First-principles data

* TaN(001)/a-Al2O3/TaN(001) stack with 4.8 extra O atoms per nm², Al atom (bonded to 4 O at 1.74 to 1.79 Å; 3.6 Å into the amorphous Al2O3 from the electrode's outer plane) in a stack: LAK ΔSCF on r2SCAN geometries (remark: atoms' shifts narrowly missed their lab check; one small model of the interface; the stack has a lower, rebuilt form; the oxide's binding energies are probably too high) Al 2p core-level binding energy referenced to EF and calibrated against one experimental peak 74.95 eV
* amorphous Al2O3 MIM capacitor with W(110) electrodes, Al atom (bonded to 3 O at 1.87 to 1.97 Å and 3 W at 2.62 to 3.05 Å; 2.2 Å into the amorphous Al2O3 from the electrode's outer plane) in a stack: LAK ΔSCF on r2SCAN geometries (remark: atoms' shifts narrowly missed their lab check; one small model of the interface; the stack has a lower, rebuilt form; the oxide's binding energies are probably too high) Al 2p core-level binding energy referenced to EF and calibrated against one experimental peak 74.13 eV
* TiN(001)/a-Al2O3/TiN(001) stack with 5.2 extra O atoms per nm², Al atom (bonded to 5 O at 1.78 to 2.09 Å; 2.1 Å from the defect's centre; 3.8 Å into the amorphous Al2O3 from the electrode's outer plane) at interstitial H (2.5 Å into the amorphous Al2O3 from the electrode's outer plane) in a stack: r2SCAN ΔSCF (remark: atoms' shifts narrowly missed their lab check; one small model of the interface; the stack has a lower, rebuilt form; the oxide's binding energies are probably too high) Al 2p core-level binding energy referenced to EF and calibrated against one experimental peak 74.69 eV
* amorphous HfO2 layer between (001)-oriented Ti3AlC electrodes, added Al atom (bonded to 1 O at 1.87 Å, 1 C at 2.07 Å and 1 Al at 2.83 Å; in the electrode's outer plane) at Al on Ti's site (in the electrode's outer plane) in a stack: r2SCAN ΔSCF (remark: atoms' shifts narrowly missed their lab check; one small model of the interface; the stack's own moments are left out) Al 2p core-level binding energy referenced to EF and calibrated against one experimental peak 73.72 eV
* amorphous HfO2 layer between (001)-oriented TiN electrodes, added Al atom (bonded to 5 O at 1.84 to 1.92 Å; 2.6 Å into the amorphous HfO2 from the electrode's outer plane) at Al on N's site (2.6 Å into the amorphous HfO2 from the electrode's outer plane) in a stack: LAK ΔSCF on r2SCAN geometries (remark: atoms' shifts narrowly missed their lab check; one small model of the interface; the stack has a lower, rebuilt form; includes a wider rearrangement of the stack; atoms move off their sites; the oxide's binding energies are probably too high) Al 2p core-level binding energy referenced to EF and calibrated against one experimental peak 75.57 eV